Calculated properties

When V_Si[0] in rhombohedral WSiC2 (R3m) (28-atom cell, from the pure elements) is calculated with PBEsol, the defect formation energy is 3.91 eV.
When Li_i[0] in trigonal CdZn5O6 (P3m1) (36-atom cell, from the pure elements) is calculated with PBE (remark: doubtful), the defect formation energy is -1.37 eV.
We ran r²SCAN on Se_Mo[0] (next to 6 S) in hexagonal MoSSe (P-6m2) (24-atom cell, from the pure elements) (remark: doubtful: it includes the strain energy of another functional's geometry) and found that its defect formation energy is 6.49 eV.
When Th_Al[0] in tetragonal ThAl4C4 (I4/m) (27-atom cell, from the pure elements) is calculated with PBEsol, the defect formation energy is 2.16 eV.
When Li (bcc, Im-3m) is measured, the vacancy formation energy is 0.48 eV. When V_Li[0] in rhombohedral lithium metal (Li) (R-3m) (under +2% of biaxial strain in the (111) plane, 36-atom cell, from the pure elements) is calculated with MEAM (force field), the defect formation energy is 0.49 eV.
We ran PET-MAD-S 1.6 (machine-learned potential) on a neutral Sn interstitial in NbSn2S4Se2 (P3m1) (36-atom cell, from the pure elements) (remark: doubtful: it includes the strain energy of another functional's geometry) and found that its defect formation energy is 1.87 eV.
When V_Mg[0] (8-fold site) in rhombohedral Li4Mg3Cd (R-3m) (32-atom cell, from the pure elements) is calculated with LDA, the defect formation energy is 0.75 eV.
When V_Si[0] in willemite-II silicon nitride (28-atom cell, Si-rich) is calculated with PBE, the defect formation energy is 10.13 eV.
We ran MACE-MPA-0 (machine-learned potential) on Te_Bi[0] in tetragonal bismuth oxytelluride (Bi2O2Te) (I4/mmm) (25-atom cell, from the pure elements) and found that its defect formation energy is 1.87 eV.
When V_In[0] in orthorhombic Sc2InAlN4 (Pmm2) (32-atom cell, from the pure elements) is calculated with r2SCAN+rVV10 (remark: doubtful: it includes the strain energy of another functional's geometry), the defect formation energy is 5.22 eV.
When Hf_Ti[0] in orthorhombic HfTiN (Pmn21) (24-atom cell, from the pure elements) is calculated with MACE-MPA-0 (machine-learned potential), the defect formation energy is 0.09 eV.
When a neutral Al vacancy in NbCo2Al (P4/mmm) (32-atom cell, from the pure elements) is calculated with MACE-MPA-0 (machine-learned potential), the defect formation energy is 3.33 eV.